Computed values

| formula | symmetry | case | theory | calculated band gap E_g [eV] | observed |
|---|---|---|---|---|---|
| α-germanium monotelluride | - | under +5.4% shear between [11-20] and [1-100] | HSEsol | 0.25 | unstrained GeTe (R3m): optical gap 0.5 eV |
| Pb4S2SeTe | No. 119 | - | HSE | 0.55 | - |
| HfMoS4 | No. 6 | - | HSE06+D3(BJ) | 0.00 | - |
| BaAu2Te2 | No. 139 | - | HSE | 0.78 | - |